PET-OMat-S (machine-learned potential) gives TaNbVW in F-43m a polycrystalline longitudinal sound velocity of 4.350 km s⁻¹, an isotropic aggregate VS of 1.634 km s⁻¹ and a θD from elastic constants of 216.5 K.
EAM (force field) predicts that L12 Co3Pd has a polycrystalline longitudinal sound velocity of 5.134 km s⁻¹, an isotropic aggregate VS of 2.474 km s⁻¹ and a θD from elastic constants of 358.9 K.